| crystal | space group | case | theory | remark | result |
|---|---|---|---|---|---|
| trigonal Na2TeO | P31m | - | DFT-PBE | - | calculated energy of the lowest unoccupied state relative to the highest occupied state 0.123 eV |
| orthorhombic AgLi2Sb | Cmcm | Bi substitutional on Sb (Bi_{Sb}), 1 in 8 | DFT-PBEsol | - | calculated energy of the lowest unoccupied state relative to the highest occupied state 0.142 eV |
| Hg2TeSe | P-4m2 | neutral Hg-on-Se antisite, 32-atom cell | DFT-PBEsol | - | calculated energy of the lowest unoccupied state relative to the highest occupied state 0.000 eV |
| monoclinic AlGa3In2P6 | Cm | Si substitutional on P (Si_{P}) (site 6 of 6), 16.7% Si | DFT-PBEsol | - | calculated energy of the lowest unoccupied state relative to the highest occupied state 0.000 eV |
| orthorhombic ordered Mg0.4Zn0.6O | Imm2 | Ni substitutional on Zn (Ni_{Zn}) (site 2 of 2), 1 in 9 | DFT-HSE06 | - | calculated energy of the lowest unoccupied state relative to the highest occupied state 2.674 eV; net spin magnetic moment per cell 2 μB; maximum local spin moment 1.732 μB |
| trigonal MnSe (manganese selenide) | P-3m1 | neutral O at an interstitial site (O_{i}), 36-atom cell | DFT-PBEsol | doubtful: the moment doesn't fit the electron count, so bands are partly filled on this k-mesh | calculated energy of the lowest unoccupied state relative to the highest occupied state 0.000 eV |
| WMoS3Se | P3m1 | neutral Mo vacancy, 24-atom cell | DFT (LDA) | doubtful: the moment doesn't fit the electron count, so bands are partly filled on this k-mesh | calculated energy of the lowest unoccupied state relative to the highest occupied state 0.000 eV |
| SiGe | R-3m | As substituting for Ge (next to 3 Ge and 1 Si), 1 in 16 | DFT (LDA) | - | calculated energy of the lowest unoccupied state relative to the highest occupied state 0.000 eV |
| monoclinic Sn2GeSe6 | C2/m | neutral Ge on the Sn site (Ge_{Sn}), 27-atom cell | PBE+D3(BJ) | - | calculated energy of the lowest unoccupied state relative to the highest occupied state 0.033 eV |
| rhombohedral BiSb3Se6 | R3m | Br substitutional on Se (Br_{Se}) (site 2 of 6), 4.17% Br | vdW-DF-C09 | - | calculated energy of the lowest unoccupied state relative to the highest occupied state 0.000 eV |
| cubic ordered InSb0.75As0.25 | P-43m | neutral In monovacancy (V_{In}), 32-atom cell | DFT (LDA) | doubtful: the moment doesn't fit the electron count, so bands are partly filled on this k-mesh | calculated energy of the lowest unoccupied state relative to the highest occupied state 0.000 eV |
| In5AlAs6 | P1 | - | DFT (LDA) | - | calculated energy of the lowest unoccupied state relative to the highest occupied state 0.041 eV |